compound; space group; method; result
Sr₂ScPaO₆; I4/m, No. 87; DFT-HSE06; theoretical minimum direct band gap 5.55 eV
V₃F₈; C2/m, No. 12; r2SCANh; "maximum magnetic moment on an individual atom 2.10 μ_B; magnetization 0.58 T; lowest energy among non-FM spin configurations, referenced to FM 0.0 meV per magnetic atom"
MgAs2; I4122; r2SCAN+rVV10; "crystal density 4.04 g/cm3; energy above the convex hull of competing phases 48 meV atom⁻¹; cohesive energy (E_coh) 3.06 eV atom⁻¹"
NaZr2VSe4; R-3m; r2SCAN+rVV10; theoretical band gap 0.00 eV